Calculated properties

Calculations on the (001) facet of Bi2OSe2 (P4/nmm, #129) with r2SCAN+D4 yield a specific surface energy of 0.25 J/m2. Calculations on the (01-12) facet of Bi3In3S8 (R-3m, #166) with r2SCAN+rVV10 yield a specific surface energy of 0.31 J/m2. Calculations on the (100) facet of BaCa3Ni4(SO4)8 (C2, #5) with r2SCAN+U yield a specific surface energy of 0.54 J/m2. Calculations on the (2-1-12) facet of BaRu2O6 (P-31m, #162) with r2SCAN meta-GGA yield a specific surface energy of 0.80 J/m2. Calculations on the (112) surface of Ca2AuZn5 (Cmcm) with r2SCAN meta-GGA yield a specific surface energy of 0.93 J/m2. Calculations on the (101) facet of Ir3Ge (I4/mcm, #140) with r2SCAN meta-GGA yield a specific surface energy of 2.11 J/m2. Calculations on the (111) facet of CeNiPb (F-43m, #216) (no spin) with r2SCAN meta-GGA (remark: may be polar) yield a specific surface energy of 1.37 J/m2. With r2SCAN meta-GGA, we obtain for the (0001) surface of LiGdCu2Sb2 (P-3m1) a specific surface energy of 0.36 J/m2. Calculations on the (102) surface of Sc2Pt (Pnma) with r2SCAN meta-GGA yield a specific surface energy of 1.43 J/m2. With r2SCAN meta-GGA, we obtain for the (010) facet of MgZn4O5 (Cmc21, #36) a specific surface energy of 1.16 J/m2. With r2SCAN meta-GGA, we obtain for the (211) surface of LaPt2Zn4 (P42/mnm) a specific surface energy of 1.16 J/m2. With r2SCAN meta-GGA, we obtain for the (100) surface of half-Heusler HfCoBi (F-43m) (no spin) a specific surface energy of 1.77 J/m2. With r2SCAN meta-GGA, we obtain for the (111) facet of rhenium (Re) (Fm-3m, #225) a specific surface energy of 2.61 J/m2. Calculations on the (100) facet of rock-salt yttrium monobismuthide with r2SCAN+rVV10 yield a specific surface energy of 0.69 J/m2. With r2SCAN meta-GGA, we obtain for the (10-10) facet of Hf5Ge3 (P63/mcm, #193) a specific surface energy of 1.92 J/m2. Calculations on the (210) facet of testibiopalladite (PdSbTe) with RPBE yield a specific surface energy of 0.37 J/m2. Calculations on the (010) surface of Cu2SiTe2Se (Imm2) with r2SCAN+rVV10 yield a specific surface energy of 0.42 J/m2. With r2SCAN+D4, we obtain for the (13-1) surface of Ge3TeSe2 (Cm) a specific surface energy of 0.31 J/m2. Calculations on the (110) facet of Ti5Sn5O14 (P1, #1) with r2SCAN+U+rVV10 yield a specific surface energy of 0.47 J/m2. With r2SCAN meta-GGA, we obtain for the (100) facet of Fe13Co3 (P4/mmm, #123) a specific surface energy of 2.65 J/m2. With r2SCAN+rVV10, we obtain for the (310) facet of Hg3BeTe4 (P-43m, #215) (remark: perhaps lowered by a distortion) a specific surface energy of 0.33 J/m2. With DFT (PBEsol), we obtain for the (111) facet of Sc2Ir3Al (Cmmm, #65) a specific surface energy of 2.30 J/m2. Calculations on the (01-1) surface of La7Ta8SbO8N16 (P1) with r2SCAN meta-GGA yield a specific surface energy of 1.36 J/m2. With r2SCAN+rVV10, we obtain for the (12-31) surface of Li3Ag3Sn (P63/m) a specific surface energy of 0.92 J/m2.